DFT results

Q: What does r2SCAN+rVV10 give for NiMn$_{2}$GeO$_{6}$ [R$\bar{3}$]?
A: The density is 5.75 g/cc, the energy relative to the most stable decomposition products is 19 meV atom⁻¹ and the cohesive energy E$_{c}$ is 5.17 eV atom⁻¹.

Task: estimate the r2SCAN+rVV10 result for NaC$_{4}$ [P$\bar{3}$m1].
Answer: density 1.43 g/cc, energy relative to the most stable decomposition products 43 meV atom⁻¹, cohesive energy E$_{c}$ 6.35 eV atom⁻¹ and N(E$_{F}$) 0.22 per eV per atom

Task: estimate the r2SCAN+rVV10 result for TlCl$_{3}$ [C2/m].
Answer: density 4.66 g/cc, energy relative to the most stable decomposition products -95 meV atom⁻¹ and cohesive energy E$_{c}$ 2.51 eV atom⁻¹
Experiment gives it a density of 4.7 g/cm³ (monoclinic) and a cohesive energy of 2.23 eV per atom (heats of formation).

Task: estimate the GGA-PBE result for ZnSO$_{4}$ [I$\bar{4}$].
Answer: density 2.80 g/cc, energy relative to the most stable decomposition products -62 meV atom⁻¹ and cohesive energy E$_{c}$ 4.19 eV atom⁻¹
When ZnSO4 (Pnma) is measured, the cohesive energy is 2389 kJ/mol (enthalpy of atomisation at 298.15 K). When ZnSO4 (orthorhombic, Pnma) is measured, the density is 3.8 g/cm³ (298 K).

Task: estimate the r²SCAN result for Li$_{4}$CuZnO$_{4}$ [Imm2].
Answer: density 3.89 g/cc, energy relative to the most stable decomposition products 67 meV atom⁻¹ and cohesive energy E$_{c}$ 3.95 eV atom⁻¹

Task: estimate the r²SCAN result for BaPbFe$_{2}$O$_{5}$ [Imma].
Answer: density 7.30 g/cc and cohesive energy E$_{c}$ 5.10 eV atom⁻¹

Q: What does r²SCAN give for ZrTaO$_{3}$F$_{3}$ [R3] (ISPIN = 1)?
A: The density is 4.85 g/cc and the cohesive energy E$_{c}$ is 6.68 eV atom⁻¹.

Task: estimate the r²SCAN result for LiMgAuSn [F$\bar{4}$3m].
Answer: density 7.71 g/cc, cohesive energy E$_{c}$ 2.82 eV atom⁻¹ and N(E$_{F}$) 0.164 per eV per atom

Task: estimate the r²SCAN result for YNi$_{3}$Fe$_{4}$O$_{12}$ [Im$\bar{3}$].
Answer: density 5.82 g/cc, cohesive energy E$_{c}$ 5.18 eV atom⁻¹ and N(E$_{F}$) 0.206 per eV per atom

Q: What does r²SCAN give for L10 PtZn?
A: The density is 15.29 g/cc, the cohesive energy E$_{c}$ is 4.21 eV atom⁻¹ and the N(E$_{F}$) is 0.21 per eV per atom.

Task: estimate the r²SCAN result for CsCo$_{4}$GaSe$_{6}$ [F222].
Answer: density 3.99 g/cc, energy relative to the most stable decomposition products 84 meV atom⁻¹ and cohesive energy E$_{c}$ 3.64 eV atom⁻¹

Task: estimate the r²SCAN result for VRu$_{3}$H$_{3}$ [P3m1].
Answer: density 10.00 g/cc, energy relative to the most stable decomposition products 56 meV atom⁻¹, cohesive energy E$_{c}$ 4.43 eV atom⁻¹ and N(E$_{F}$) 0.49 per eV per atom